Calculated properties

MnP-type MoAs (Pnma) / r2SCAN / elongation of the crystal's equilibrium form: 1.11 / equilibrium crystal shape (ECS) flatness: 1.08 / proportion of the equilibrium particle surface occupied by the dominant facet type: 53 % / Wulff-shape surface energy Σγ_hkl A_hkl/ΣA_hkl: 1.253 J/m^2 / formation energy of a 5 nm nanoparticle: -0.094 eV atom⁻¹ / sphericity of the Wulff shape: 0.89
In2Ti5N3 (No. 166) / r2SCAN / elongation of the crystal's equilibrium form: 1.25 / equilibrium crystal shape (ECS) flatness: 1 / proportion of the equilibrium particle surface occupied by the dominant facet type: 31 % / Wulff-shape surface energy Σγ_hkl A_hkl/ΣA_hkl: 1.674 J/m^2 / formation energy of a 5 nm nanoparticle: -1.170 eV atom⁻¹ / sphericity of the Wulff shape: 0.93
Hf3Ru3SiP2 (P-62m) / r2SCAN / elongation of the crystal's equilibrium form: 1 / equilibrium crystal shape (ECS) flatness: 1.05 / Wulff-shape surface energy Σγ_hkl A_hkl/ΣA_hkl: 1.949 J/m^2 / formation energy of a 5 nm nanoparticle: -0.904 eV atom⁻¹ / sphericity of the Wulff shape: 0.92
NbMn2 Laves phase / r2SCAN / elongation of the crystal's equilibrium form: 1.12 / equilibrium crystal shape (ECS) flatness: 1 / proportion of the equilibrium particle surface occupied by the dominant facet type: 40 % / Wulff-shape surface energy Σγ_hkl A_hkl/ΣA_hkl: 2.312 J/m^2 / formation energy of a 5 nm nanoparticle: 0.206 eV atom⁻¹ / sphericity of the Wulff shape: 0.97
Sc4As3Te (Cmmm) / r2SCAN / elongation of the crystal's equilibrium form: 1.02 / equilibrium crystal shape (ECS) flatness: 1.01 / proportion of the equilibrium particle surface occupied by the dominant facet type: 67 % / Wulff-shape surface energy Σγ_hkl A_hkl/ΣA_hkl: 0.612 J/m^2 / formation energy of a 5 nm nanoparticle: -1.420 eV atom⁻¹ / sphericity of the Wulff shape: 0.81
CeOsPN (No. 129) / r2SCAN / elongation of the crystal's equilibrium form: 1 / equilibrium crystal shape (ECS) flatness: 1.61 / proportion of the equilibrium particle surface occupied by the dominant facet type: 24 % / Wulff-shape surface energy Σγ_hkl A_hkl/ΣA_hkl: 1.46 J/m^2 / formation energy of a 5 nm nanoparticle: -0.973 eV atom⁻¹ / sphericity of the Wulff shape: 0.93
Ca2Cu2Sn3 (No. 63) / r2SCAN+rVV10 / elongation of the crystal's equilibrium form: 1.04 / equilibrium crystal shape (ECS) flatness: 1.009 / proportion of the equilibrium particle surface occupied by the dominant facet type: 38 % / Wulff-shape surface energy Σγ_hkl A_hkl/ΣA_hkl: 0.87 J/m^2 / formation energy of a 5 nm nanoparticle: -0.278 eV atom⁻¹ / sphericity of the Wulff shape: 0.95
Sc5Sn3 (No. 193) / r2SCAN+rVV10 / elongation of the crystal's equilibrium form: 1 / equilibrium crystal shape (ECS) flatness: 1.181 / proportion of the equilibrium particle surface occupied by the dominant facet type: 28 % / Wulff-shape surface energy Σγ_hkl A_hkl/ΣA_hkl: 1.46 J/m^2 / formation energy of a 5 nm nanoparticle: -0.520 eV atom⁻¹ / sphericity of the Wulff shape: 0.96
Na3AlSe3 (No. 14) / r2SCAN+rVV10 / elongation of the crystal's equilibrium form: 1.12 / equilibrium crystal shape (ECS) flatness: 1.03 / proportion of the equilibrium particle surface occupied by the dominant facet type: 26 % / Wulff-shape surface energy Σγ_hkl A_hkl/ΣA_hkl: 0.40 J/m^2 / formation energy of a 5 nm nanoparticle: -1.199 eV atom⁻¹ / sphericity of the Wulff shape: 0.92
melilite-type Ba2CuGe2O7 / r2SCAN / elongation of the crystal's equilibrium form: 1 / equilibrium crystal shape (ECS) flatness: 1.16 / proportion of the equilibrium particle surface occupied by the dominant facet type: 61 % / Wulff-shape surface energy Σγ_hkl A_hkl/ΣA_hkl: 0.74 J/m^2 / formation energy of a 5 nm nanoparticle: -2.086 eV atom⁻¹ / sphericity of the Wulff shape: 0.93
Ga2CrTe4 (No. 164) / r2SCAN+rVV10 / elongation of the crystal's equilibrium form: 1 / equilibrium crystal shape (ECS) flatness: 2.7 / proportion of the equilibrium particle surface occupied by the dominant facet type: 55 % / Wulff-shape surface energy Σγ_hkl A_hkl/ΣA_hkl: 0.27 J/m^2 / formation energy of a 5 nm nanoparticle: -0.298 eV atom⁻¹ / sphericity of the Wulff shape: 0.78
Hf3FeCo8 (R3m) / r2SCAN / elongation of the crystal's equilibrium form: 1 / equilibrium crystal shape (ECS) flatness: 1.01 / proportion of the equilibrium particle surface occupied by the dominant facet type: 26 % / Wulff-shape surface energy Σγ_hkl A_hkl/ΣA_hkl: 2.53 J/m^2 / formation energy of a 5 nm nanoparticle: 0.035 eV atom⁻¹ / sphericity of the Wulff shape: 0.98
BeZnSi2As4 (No. 82) / r2SCAN+rVV10 / elongation of the crystal's equilibrium form: 1.07 / equilibrium crystal shape (ECS) flatness: 1 / proportion of the equilibrium particle surface occupied by the dominant facet type: 43 % / Wulff-shape surface energy Σγ_hkl A_hkl/ΣA_hkl: 1.06 J/m^2 / formation energy of a 5 nm nanoparticle: -0.105 eV atom⁻¹ / sphericity of the Wulff shape: 0.95
hexagonal Ti6Sn5 / r2SCAN / elongation of the crystal's equilibrium form: 1 / equilibrium crystal shape (ECS) flatness: 1.129 / Wulff-shape surface energy Σγ_hkl A_hkl/ΣA_hkl: 1.32 J/m^2 / formation energy of a 5 nm nanoparticle: -0.194 eV atom⁻¹ / sphericity of the Wulff shape: 0.94
ErCu4P2 (No. 136) / r2SCAN / elongation of the crystal's equilibrium form: 1 / equilibrium crystal shape (ECS) flatness: 1.08 / Wulff-shape surface energy Σγ_hkl A_hkl/ΣA_hkl: 1.16 J/m^2 / formation energy of a 5 nm nanoparticle: -0.479 eV atom⁻¹ / sphericity of the Wulff shape: 0.93 / area fraction of {001} facets in the Wulff shape: 3.7 %
La2GaGe2 (No. 12) / r2SCAN+rVV10 / elongation of the crystal's equilibrium form: 1.05 / equilibrium crystal shape (ECS) flatness: 1.04 / proportion of the equilibrium particle surface occupied by the dominant facet type: 27 % / Wulff-shape surface energy Σγ_hkl A_hkl/ΣA_hkl: 1.02 J/m^2 / formation energy of a 5 nm nanoparticle: -0.683 eV atom⁻¹ / sphericity of the Wulff shape: 0.92
Eu4As2O (No. 139) / r2SCAN / elongation of the crystal's equilibrium form: 1 / equilibrium crystal shape (ECS) flatness: 1.05 / Wulff-shape surface energy Σγ_hkl A_hkl/ΣA_hkl: 0.67 J/m^2 / formation energy of a 5 nm nanoparticle: -1.725 eV atom⁻¹ / sphericity of the Wulff shape: 0.94 / area fraction of {001} facets in the Wulff shape: 20.8 %
BaIn2F8 (No. 12) / r2SCAN / elongation of the crystal's equilibrium form: 1.12 / equilibrium crystal shape (ECS) flatness: 1.07 / proportion of the equilibrium particle surface occupied by the dominant facet type: 27 % / Wulff-shape surface energy Σγ_hkl A_hkl/ΣA_hkl: 0.504 J/m^2 / formation energy of a 5 nm nanoparticle: -3.168 eV atom⁻¹ / sphericity of the Wulff shape: 0.92
Hf4BN3 (Pm-3m) / r2SCAN / elongation of the crystal's equilibrium form: 1 / equilibrium crystal shape (ECS) flatness: 1 / proportion of the equilibrium particle surface occupied by the dominant facet type: 100 % / Wulff-shape surface energy Σγ_hkl A_hkl/ΣA_hkl: 1.676 J/m^2 / formation energy of a 5 nm nanoparticle: -1.477 eV atom⁻¹ / sphericity of the Wulff shape: 0.81
SrUO3 (No. 62) / r2SCAN / elongation of the crystal's equilibrium form: 1 / equilibrium crystal shape (ECS) flatness: 1.004 / Wulff-shape surface energy Σγ_hkl A_hkl/ΣA_hkl: 0.78 J/m^2 / formation energy of a 5 nm nanoparticle: -3.314 eV atom⁻¹
PtCuSn2 (P-3m1) / r2SCAN+rVV10 (remark: with most of the surface rearranged) / elongation of the crystal's equilibrium form: 1.15 / equilibrium crystal shape (ECS) flatness: 1 / proportion of the equilibrium particle surface occupied by the dominant facet type: 31 % / Wulff-shape surface energy Σγ_hkl A_hkl/ΣA_hkl: 1.272 J/m^2 / formation energy of a 5 nm nanoparticle: -0.146 eV atom⁻¹ / sphericity of the Wulff shape: 0.95
Ga4Bi3As (No. 121) / r2SCAN+rVV10 / elongation of the crystal's equilibrium form: 1 / equilibrium crystal shape (ECS) flatness: 1 / proportion of the equilibrium particle surface occupied by the dominant facet type: 64 % / Wulff-shape surface energy Σγ_hkl A_hkl/ΣA_hkl: 0.571 J/m^2 / formation energy of a 5 nm nanoparticle: 0.056 eV atom⁻¹ / sphericity of the Wulff shape: 0.91
Rb4TlSbCl12 (No. 123) / r2SCAN+rVV10 / elongation of the crystal's equilibrium form: 1 / equilibrium crystal shape (ECS) flatness: 1.02 / Wulff-shape surface energy Σγ_hkl A_hkl/ΣA_hkl: 0.16 J/m^2 / formation energy of a 5 nm nanoparticle: -1.580 eV atom⁻¹
Zr2Ir (No. 140) / r2SCAN / elongation of the crystal's equilibrium form: 1.06 / equilibrium crystal shape (ECS) flatness: 1 / proportion of the equilibrium particle surface occupied by the dominant facet type: 35 % / Wulff-shape surface energy Σγ_hkl A_hkl/ΣA_hkl: 1.909 J/m^2 / formation energy of a 5 nm nanoparticle: -0.432 eV atom⁻¹ / sphericity of the Wulff shape: 0.97
Sc5SiTe5 (No. 12) / r2SCAN+rVV10 / elongation of the crystal's equilibrium form: 1.13 / equilibrium crystal shape (ECS) flatness: 1.095 / proportion of the equilibrium particle surface occupied by the dominant facet type: 36 % / Wulff-shape surface energy Σγ_hkl A_hkl/ΣA_hkl: 0.62 J/m^2 / formation energy of a 5 nm nanoparticle: -1.168 eV atom⁻¹ / sphericity of the Wulff shape: 0.83
RhCu4 (No. 87) / r2SCAN / elongation of the crystal's equilibrium form: 1.01 / equilibrium crystal shape (ECS) flatness: 1 / Wulff-shape surface energy Σγ_hkl A_hkl/ΣA_hkl: 1.748 J/m^2 / formation energy of a 5 nm nanoparticle: 0.192 eV atom⁻¹ / sphericity of the Wulff shape: 0.93
YMn2Si2 (No. 139) / r2SCAN / elongation of the crystal's equilibrium form: 1 / equilibrium crystal shape (ECS) flatness: 1.17 / Wulff-shape surface energy Σγ_hkl A_hkl/ΣA_hkl: 1.65 J/m^2 / formation energy of a 5 nm nanoparticle: -0.422 eV atom⁻¹ / sphericity of the Wulff shape: 0.94
α-BaHf(PO4)2 / r2SCAN+rVV10 / elongation of the crystal's equilibrium form: 1 / equilibrium crystal shape (ECS) flatness: 1.41 / proportion of the equilibrium particle surface occupied by the dominant facet type: 49 % / Wulff-shape surface energy Σγ_hkl A_hkl/ΣA_hkl: 0.90 J/m^2 / formation energy of a 5 nm nanoparticle: -3.027 eV atom⁻¹ / sphericity of the Wulff shape: 0.88
Ti2TaSn (Cmcm) / r2SCAN / elongation of the crystal's equilibrium form: 1.14 / equilibrium crystal shape (ECS) flatness: 1.1 / proportion of the equilibrium particle surface occupied by the dominant facet type: 34 % / Wulff-shape surface energy Σγ_hkl A_hkl/ΣA_hkl: 1.86 J/m^2 / formation energy of a 5 nm nanoparticle: -0.033 eV atom⁻¹ / sphericity of the Wulff shape: 0.94
YMnB (No. 129) / r2SCAN+rVV10 / elongation of the crystal's equilibrium form: 1 / equilibrium crystal shape (ECS) flatness: 1.89 / proportion of the equilibrium particle surface occupied by the dominant facet type: 38 % / Wulff-shape surface energy Σγ_hkl A_hkl/ΣA_hkl: 1.60 J/m^2 / formation energy of a 5 nm nanoparticle: -0.100 eV atom⁻¹ / sphericity of the Wulff shape: 0.88
Hf2NbTe2 (No. 139) / r2SCAN+rVV10 / elongation of the crystal's equilibrium form: 1 / equilibrium crystal shape (ECS) flatness: 4.79 / proportion of the equilibrium particle surface occupied by the dominant facet type: 68 % / Wulff-shape surface energy Σγ_hkl A_hkl/ΣA_hkl: 0.534 J/m^2 / formation energy of a 5 nm nanoparticle: -0.540 eV atom⁻¹ / sphericity of the Wulff shape: 0.64
La5AsS4 (No. 139) / r2SCAN+rVV10 / elongation of the crystal's equilibrium form: 1 / equilibrium crystal shape (ECS) flatness: 1.01 / Wulff-shape surface energy Σγ_hkl A_hkl/ΣA_hkl: 0.801 J/m^2 / formation energy of a 5 nm nanoparticle: -2.149 eV atom⁻¹